First-principles data

α-cristobalite SiO₂(101) slab with 4.9 Si-bound CH₃ per nm² of surface, O atom (in O4Ru; bonded to Ru; one of 2 alike) of reacted RuO4 (turned into CH3O4Ru (with CH3 from the slab, on Si)), areal coverage of 0.61 per square nanometer / r²SCAN on r²SCAN+rVV10 geometries (remark: other products may be lower; less sure, as electrons probably drifted into a level that the hole pulls down) / Q_Bader of O (final state, incl. core-hole charge): -0.43 e / increase in the adsorbate's Bader electron population with the core hole (an overestimate of the charge transfer): 0.30
C substituting for O near the a-HfO₂/a-InGa₃Zn₂O₈ interface, 6.8 Å into the a-InGa₃Zn₂O₈ from interface 2 / r2SCAN meta-GGA (remark: one site in one model; one charge is only metastable; the glass itself may hold the carrier; includes a wider rearrangement of the stack; the same calculation in HSE06 missed its lab check) / +2/+1 CTL referenced to the VBM of amorphous InGa₃Zn₂O₈: 2.61 eV